{"formula": "the reaction Ru(CH3)Cp(CO)2(g) + 14 N2O(g) → Ru(s) + 8 CO2(g) + 4 H2(g) + 14 N2(g)", "xc": "CCSD(T) with measured sublimation enthalpies", "reaction enthalpy ΔH at T = 298 K [eV]": -42.84}
{"formula": "amorphous Si3N4 with 4.3×10¹⁴ cm⁻² NH2 and 4.3×10¹⁴ cm⁻² NH", "case": "reaction C6H4N3* + H* → benzotriazole at a full inhibitor layer of benzotriazole (bound by benzotriazole + NH2* → C6H4N3* + NH3; 3.4 per nm²), 1.16 nm² cell", "xc": "transition-state theory on optB88-vdW//r2SCAN+rVV10", "remark": "r2SCAN+rVV10 missed its lab check on layers' densities and losses; its edge-sharing tetrahedra may be unusually reactive; one patch of a glass that a learned potential made; the slab has a lower form", "k_B T² d ln k_des/dT for the gaseous product at 250 °C [eV]": 0.43, "log10 k in s⁻¹ for the product desorption step at 250 °C": 11.9}
{"formula": "amorphous In-Ga-Zn oxide (In:Ga:Zn = 2:2:1)", "case": "Ga atom (bonded to 5 O; 2.66 Å from the defect) at interstitial H (charge +1; as a hydroxyl; nearest metals Zn at 2.4 Å, In at 2.4 Å, Zn at 2.6 Å, Ga at 2.7 Å and Zn at 2.9 Å)", "xc": "r2SCAN", "remark": "such values missed their lab check; a learned potential made the glass", "nuclear quadrupole coupling constant C_Q of ⁷¹Ga [MHz]": 17.5, "η (EFG)": 0.89}
{"formula": "C2H2 adsorption complex on OH-covered amorphous SiO2, with 4.1 OH groups/nm²", "case": "coverage 0.69 per nm², reacted: 1 of its C on 1 O, 1 of its C on 1 Si, inserted into a surface bond, and in the surface 1 Si-O bond opened", "xc": "r2SCAN+rVV10", "remark": "this method missed its lab check; one small patch, and a learned potential made the glass; the surface is metastable, as it has a lower form; other products may be lower", "reactive adsorption energy E_ads vs. gas-phase adsorbate (more negative = stronger binding) [eV]": -1.34}
{"formula": "amorphous InGaZnO4 with 6.9 OH per nm²", "case": "Ga atom (in C2H6GaO; bonded to C and O, and to 2 O of the surface) of the adsorbed product of the step O-GaEt2* + H2O → O-GaEt(OH)* + C2H6 (earlier: GaEt3 binds at O-H and loses Et as C2H6), coverage 0.86 per nm²", "xc": "r2SCAN ΔSCF on r2SCAN+rVV10 geometries", "remark": "not checked against measurements; one small patch, and a learned potential made the glass; the surface is metastable, as it has a lower form; the product may have lower forms", "core-level Ga 2p3/2 binding-energy shift (relative to Ga bonded to 3 C in gaseous GaEt3) [eV]": -0.44, "initial-state part of the Ga 2p3/2 shift (relative to Ga bonded to 3 C in gaseous GaEt3) [eV]": 0.16, "final-state (screening) part of the Ga 2p3/2 shift (relative to Ga bonded to 3 C in gaseous GaEt3) [eV]": -0.60}
{"formula": "monoclinic HfO2", "case": "Y atom occupying a Hf lattice site, charge +1, spin 1, about C1 symmetry, nucleus: O with 3 Hf at 2.09 to 2.25 Å and 1 O at 2.38 Å, 3.87 Å from the atom with the most spin", "xc": "r2SCAN on HSE06 geometries", "remark": "a lower, rearranged state exists", "¹⁷O NQCC [MHz]": -6.98, "integrated spin magnetization in the atom's Voronoi volume [electrons]": 0.428}
{"formula": "HCN surface species on NiSi(010) with Ni and Si in the outermost layer (axis lengths b < a < c)", "xc": "rev-vdW-DF2", "adsorption zero-point energy difference, adsorbed minus free state [eV]": 0.08, "net Bader charge of the adsorbate [e]": -1.35, "ΔΦ (after minus before adsorption) at one adsorbate per 1.16 nm² [eV]": -0.03, "wavenumber of the stiffest harmonic adsorbate mode [cm^-1]": 2927}
{"formula": "formation of surface-bound EtCp and one O adatom from the adsorbed ring species cyclo[C(CH2CH3)(O)CHCHCHCH] on Rh(211)", "xc": "RPBE//rev-vdW-DF2", "E_a from the adsorbed reactant [eV]": 0.66}